DFT results

With HSE06, we obtain for V2Te3 in R-3 a computed band gap of 0.00 eV.